First-principles data

* OH-terminated anatase TiO₂(001) (4.7 terminal OH nm⁻²), Ti atom (in Cl2Ti; bonded to 2 Cl, and to 2 O of the surface) of the adsorbed product of the step O-H* + O-TiCl3* → (O)2TiCl2* + HCl (earlier: TiCl4 binds at O-H and loses Cl as HCl), coverage 0.78 per nm²: r²SCAN ΔSCF on r²SCAN+rVV10 geometries (remark: its lab check passed, but had no case like this; the real surface's full reconstruction is left out; its calibration, in a metal, may not carry over; the product may have lower forms; less sure for a transition metal in a compound) Ti 2p3/2 core-level binding energy (CLBE, from the surface's pre-adsorption vacuum level, aligned to one measured peak) 463.13 eV
* gas-phase reaction AlH2(vinyl) → AlH3 + C2H2: r²SCAN-D4//PBE0-D3(BJ) (remark: not checked against measurements; the saddle lies below the separated products) enthalpy of activation at 298 K (one step) 169.2 kJ mol⁻¹
* H interstitial in amorphous Ga-Zn-O (Ga:Zn = 1:2), mean over sites: HISS (remark: a learned potential made the glass; not checked against measurements; in r2SCAN it would probably ionise first at some sites) Ea,min of a single metal-to-metal H hop, q = -1 0.85 eV
* a-In–Ga–Zn–O with cation ratio In:Ga:Zn = 2:2:1, interstitial H (charge +1): r2SCAN (remark: not checked against measurements; a learned potential made the glass; without the cell's charged background, about 0.2 eV higher per unit of positive charge; with the core hole its sign may differ; some sites include a lasting rearrangement of the glass) defect-induced change in the average initial-state 1s binding energy of the same non-hydroxyl oxygen atoms within 4 Å of the defect (mean across 32 sites) 0.09 eV, initial-state O 1s BE shift (avg. over non-OH O within 4 Å of the defect vs. same atoms without it, min. of 32 sites) -0.10 eV, initial-state O 1s core-electron binding energy shift (ΔCEBE) from the same atoms in the defect-free host, averaged over non-hydroxyl O within 4 Å of the defect, maximum of 32 sites sampled 0.24 eV
* non-polar orthorhombic (Pbcn) Hf₀.₅Zr₀.₅O₂ with Sn on 6.25% of the cation sites and uncompensated vacancies on 1.56% of the O sites, stress-free, one quasi-random Hf15Zr15Sn2O63 cell: HSE06 on r²SCAN+rVV10 geometries (remark: not checked against measurements) highest occupied state relative to that of the ferroelectric Pca2_1 phase (anion alignment) -0.35 eV, E_CBM − E_CBM(polar Pca21 phase), aligned at the anions 0.18 eV
* hexagonal La₂O₃, Mn_La defect, net spin 3 μB at charge +1 and 4 μB at charge 0, in a metastable form at charge 0: HSE06 + one-dimensional multiphonon theory (remark: one charge is never the lowest (negative U); the host also self-traps holes; from an extrapolated curve; such values missed their lab check badly, and real capture can be far faster) hole capture cross section by direct multiphonon emission at 300 K for the defect in charge state 0 1.4e-15 cm², hole capture cross section by direct multiphonon emission at 150 K for the defect in charge state 0 2e-15 cm², hole capture cross section by direct multiphonon emission at 450 K for the defect in charge state 0 1.1e-15 cm², nonradiative hole capture coefficient at 300 K, direct multiphonon emission, for a centre initially in charge state 0 1.1e-08 cm³/s, activation energy of the hole capture cross section near 300 K for charge state 0 -0.01 eV
* BaZnSi in P63/mmc, r2SCAN structure: r²SCAN + SOC + Boltzmann transport with a constant relaxation time (remark: the same calculation in r2SCAN missed its lab check on Hall coefficients for a constant mean free path; the mean Hall coefficient's sign depends on the scattering that is assumed; so anisotropic that a polycrystal's value can lie far from the mean) ordinary low-field Hall coefficient RH for B ∥ a at 295 K (negative for electrons) -13.2 ×10⁻¹⁰ m³/C, ordinary part of the weak-field Hall coefficient at 295 K for H//c (RH < 0 if electron-like) 44.4 ×10⁻¹⁰ m³/C, orientationally averaged weak-field ordinary Hall coefficient at 295 K 5.99 ×10⁻¹⁰ m³/C
* gaseous Hf(NMe2)3(OH), name: tris(dimethylamido)(hydroxo)hafnium: ωB97M-V//ωB97X-D3(BJ) (remark: not checked against measurements) IE_v 7.81 eV, adiabatic ionization potential 7.09 eV
* (2×1) Si(001) with H termination everywhere else, band of the antisymmetric Si-H stretch of SiH3 bonded to Si (2 modes per cell) at the reacting site after the step Si2H6(g) → SiH3* + SiH3* (at the two atoms of one dimer (bare Si and bare Ge)), 2.4 nm² cell: rev-vdW-DF2 (remark: the product may have lower forms) ω_harm (intensity-weighted mean) 2137 cm⁻¹
* a-InZnO (In:Zn = 1:1), O atom (bonded to 3 In and 1 Zn at 1.95 to 2.30 Å), defect-free, quenched sample 3: r²SCAN with semicore states (remark: such values missed their lab check; a learned potential made the glass) ¹⁷O quadrupole coupling C_Q (eQV_zz/h) -1.80 MHz
* a free-standing (100) film of 6 cation layers cut from antipolar orthorhombic (Pbca) HfO2, indexed on a 10.0 × 5.2 × 5.0 Å cell, with 1 HF taken up on each face per 26 Å² cell: PBEsol on r²SCAN+rVV10 geometries (remark: not checked against measurements) surface energy (mean of both faces, relative to the crystal and free HF at 0 K) 0.54 J m⁻², excess energy over the bulk monoclinic (P21/c) polymorph and free HF molecules at 0 K 191.0 meV per cation, relative energy of the parent bulk polymorph, referenced to bulk monoclinic P21/c 42.3 meV per cation, [E(slab + n HF) − E(bare slab) − n E(HF)]/n -2.305 eV
* gas-phase dissociative electron attachment e⁻ + PH2(iPr) → PH2⁻ + iPr: B2GP-PLYP-D3(BJ)//ωB97X-D3(BJ) (remark: not checked against measurements) thermochemical threshold at 0 K 1.64 eV
* a-In–Ga–Zn–O with cation ratio In:Ga:Zn = 1:3:2, O atom (bonded to 1 In, 1 Ga and 1 Zn at 1.82 to 2.07 Å), defect-free, quenched sample 7: r²SCAN with semicore states (remark: such values missed their lab check; a learned potential made the glass; the sign means little, as η is near 1) ¹⁷O quadrupole coupling C_Q (eQV_zz/h) 3.90 MHz
* Cu monomer on bare TiC(100): r²SCAN+rVV10 (remark: this method missed its lab check on barriers) hopping barrier along the easiest diffusion direction 0.197 eV
* a-InZnO (In:Zn = 2:1), In atom (bonded to 5 O; 3.04 Å from the defect) at interstitial H (charge +1; as a hydroxyl; nearest metals In at 2.6 Å, In at 2.6 Å, Zn at 2.7 Å, Zn at 2.8 Å and Zn at 3.0 Å): r2SCAN (remark: not checked against measurements; a learned potential made the glass; includes a lasting rearrangement of the glass; without the cell's charged background, about 0.2 eV higher per unit of positive charge; with the core hole its sign may differ) initial-state In 1s core-level shift (CLS) from the mean In binding energy in the defect-free film 0.34 eV, In 1s binding energy shift in the initial-state approximation, relative to the same atom without the defect 0.16 eV
* amorphous InGaZnO4 (cooled at 270 K/ps), O atom (bonded to 3 In and 1 Ga; 3.09 Å from the defect) at interstitial H (charge -1; as a hydroxyl; nearest metals In at 2.5 Å, In at 2.5 Å, In at 2.8 Å, Zn at 2.8 Å and In at 3.0 Å): r2SCAN (remark: not checked against measurements; a learned potential made the glass; metals trap two of the electrons, and in HSE06 such forms are almost never as stable as charge +1; without the cell's charged background, about 0.2 eV higher per unit of positive charge; with the core hole its sign may differ) initial-state O 1s core-level shift (CLS) from the mean O binding energy in the defect-free film 0.74 eV, O 1s binding energy shift in the initial-state approximation, relative to the same atom without the defect -0.25 eV